Simulation summary

According to r²SCAN, K3Zn2Cl2F5 (I4/mmm) has a mean electron effective mass of 0.50 electron masses.

At the r²SCAN level, NaEr(SO4)2 (P21/m, #11) shows a mean electron effective mass of 2.30 electron masses.

According to r²SCAN, BaCuTiSe3 (Cmcm, #63) has a mean electron effective mass of 0.98 electron masses.

According to r²SCAN, CsB3H8 (Cmcm) has a mean electron effective mass of 1.20 electron masses.

At the r²SCAN level, BiAlF6 (R-3, #148) shows a mean electron effective mass of 1.00 electron masses.

At the r²SCAN level, Mg3WO6 (P21/c, #14) shows a mean electron effective mass of 1.80 electron masses.

According to r²SCAN, CaTaO2N (P21/c, #14) has a mean electron effective mass of 0.52 electron masses.

At the r2SCAN+rVV10 level, Tl2HgSnSe4 (I-42m, #121) shows a mean electron effective mass of 0.26 electron masses.